rev-vdW-DF2 gives the elementary step ZrI4(ads) + AlI3(ads) → AlI4(ads) + ZrI3(ads) on Al-terminated D0_23 ZrAl3(110) (remark: this method missed its lab check; the path's real top is probably higher; only an estimate, as no saddle converged; further bonds break past the saddle; the top lies below the separated reactants or products) an E_act vs. separately adsorbed reactants of 0.77 eV.
DFT-HSE06 gives a F(O)-Al(Zr) pair in ordered Hf0.5Zr0.5O2 in Pc (an ordered alloy, in its lowest form at each charge) (remark: not checked against measurements) an Ω_rel at q = 0 of -1.7 Å^3, a biaxial strain coefficient of the formation energy, (001) plane, tensile strain positive, charge state q = 0 of 31 meV/% and a ∂E_form/∂ε for [100] uniaxial loading with free lateral relaxation, tensile strain positive, charge 0 of -32 meV/%.